Computed values

[DD-PBE0 on HSE06 geometries] diamond cubic elemental silicon (space group No. 227), interstitial Zr atom (Zr_i), charge +1, spin 3/2, about Td symmetry, nucleus: Si with 4 Si at 2.35 to 2.36 Å, 6.1 Å from the atom with the most spin, mean of 24 alike (remark: the isotropic part lacks core polarization): ²⁹Si a_iso = -2.42 MHz, ²⁹Si anisotropic hyperfine parameter b (with A∥ = a + 2b) = -0.29 MHz
[PBEsol on HSE06 geometries] 3C-carborundum (space group No. 216), N on the C site next to a C vacancy (NC–VC), 3C polytype, charge 0, spin 1/2, about Cs symmetry, nucleus: Si with 4 C at 1.88 to 1.89 Å, 3.06 Å from the atom with the most spin, mean of 2 alike (remark: the isotropic part lacks core polarization): ²⁹Si a_iso = -11.9 MHz, ²⁹Si anisotropic hyperfine parameter b (with A∥ = a + 2b) = -1.86 MHz
[DD-PBE0 on HSE06 geometries] β-trisilicon tetranitride, Fe on the Si site (FeSi), charge -2, spin 2, about Cs symmetry, nucleus: Si with 4 N at 1.65 to 1.75 Å, 2.99 Å from the atom with the most spin (remark: the isotropic part lacks core polarization): ²⁹Si a_iso = -0.42 MHz, ²⁹Si anisotropic hyperfine parameter b (with A∥ = a + 2b) = -0.55 MHz